First-principles data

Task: estimate the harmonic transition-state theory on r2SCAN+rVV10//rev-vdW-DF2 result for the dissociation of adsorbed MoOCl4 into adsorbed MoCl4 and O on Cl-precovered Mo(110) (5.3 Cl atoms per nm²) (supercell area of 1.12 nm²) (remark: the same calculation in rev-vdW-DF2 missed its lab check on clean surfaces' barriers; the saddle has no imaginary mode on a rigid slab; the layer rearranges into a higher form than its reference, and a lower one may exist; the barrier may be too low, as DFT didn't follow the whole path).
Answer: log10 of the reactive sticking coefficient at 300 °C, neglecting site blocking by the layer 0.0